## substitutional Cu on the Ni site at the coincidence-site-lattice interface between Si-terminated NiSi2(111) and Ti-terminated TiN(111), solute replacing Ni, d = 1.7 Å from the interface plane, solute density 1/0.88 nm⁻², coincidence cell 7:12, twist 10.9°, ε(TiN) = -2.8%, -2.8%
r2SCAN meta-GGA results
remark: not checked against measurements; an idealized interface, with no sites tried inside the TiN
E_seg relative to a substitutional site in bulk NiSi2 (negative if bound): -0.42 eV